Calculated properties

r²SCAN predicts that tetragonal Sc<sub>4</sub>Te<sub>4</sub>Se (space group #87) has a shear modulus of 36 GPa and a Young's modulus E of 88 GPa.